Calculated properties

Crystal & Method & Remark & Result \\
\hline
In (101)/WS$_{2}$ (0001) contact & r2SCAN+rVV10 with HSE06 band edges & this method failed a lab check: a barrier's change between two metals on one substrate & electron Schottky barrier 0.408 eV; hole Schottky barrier 1.10 eV \\
interface between Fe (110) and MgGa$_{2}$O$_{4}$ (001) & r2SCAN+rVV10 with HSE06 band edges & - & electron Schottky barrier 1.40 eV \\
BaAg$_{5}$ (0001)/MgO (100) contact, coincidence cell 2 & r2SCAN+rVV10 with HSE06 band edges & this method failed a lab check: a barrier's change between two metals on one substrate & electron Schottky barrier 3.29 eV; hole Schottky barrier 3.40 eV \\
ZrTe$_{2}$ (0001)/SnO$_{2}$ (100) contact, coincidence cell 2 & r2SCAN+rVV10 with HSE06 band edges & this method failed a lab check: a barrier's change between two metals on one substrate & electron Schottky barrier -0.244 eV; hole Schottky barrier 3.10 eV \\